With r²SCAN+rVV10 on rescaled r²SCAN geometries, we obtain for oxygen diffusing interstitially in Pd2Si (P-62m, #189) (remark: not checked against measurements; reaching this path from the most stable site may cost more) a migration barrier for diffusion along [001] (without zero-point energy) of 1.04 eV and a migration barrier for diffusion along [001] (with zero-point energy from r2SCAN) of 1.04 eV.